Simulation summary

TiV2S4Se2 [P-3m1]
functional: rVV10
wavenumber of the lowest-lying optical phonon at the Brillouin zone centre (negative if imaginary): 25.63 cm^-1

HgPb2I4 [C2/m]
functional: DFT (PBEsol)
ΔHf: -0.65 eV per atom

MgZnO2 [C2/m], uniaxial strain ∥ [010]: -3%
functional: rigid-ion Morse (force field)
strain energy Es: 7.603 meV atom⁻¹
stress along the uniaxial loading direction (positive for tension): -8.944 GPa

CuSnAsSe [R3m]
functional: r2SCAN-L
density of states N(E) averaged over approximately EF ± 0.2 eV: 0.089 states/eV per atom

SrHOBr [P63mc]
functional: hybrid DFT (HSE06)
calculated smallest direct gap: 5.779 eV

Ag2ZnGeS3Te [Cm]
functional: DFT (PBEsol)
remark: without LO-TO splitting
highest Γ-point phonon frequency: 357 cm^-1

V2SiMoC4 [P3m1], (0001) in-plane biaxial strain of -1.5%, no out-of-plane cell relaxation
functional: PET-MAD-S 1.6 (machine-learned potential)
remark: without LO-TO splitting
highest Γ-point phonon frequency: 813 cm^-1

OsGaAl [I4mm]
functional: hybrid DFT (HSE06)
calculated smallest direct gap: 2.019 eV